Simulation summary

Q: What does r2SCAN+rVV10 give for the reaction O-[C4H12NSi]* + Ru(acac)3 → O-Ru(acac)2* + [C4H12NSi]acac (Ru(acac)3 = tris(acetylacetonato)ruthenium) at a full inhibitor layer of bis(dimethylamino)dimethylsilane (bound by SiMe2(NMe2)2 + H* → SiC4H12N* + C2H7N; 0.7 per nm²) on amorphous SiO₂ with a methylated surface, used as a model of SiOCH, having 2.8 Si-CH₃ and 1.4 OH per square nanometer (A = 1.45 nm² per cell) (remark: one patch of a glass that a learned potential made; the slab may have a lower form)?
A: The net Bader charge of the reacting Si atom at the TS is 3.13 e and the net Bader charge of the reacting Ru atom at the TS is 1.68 e.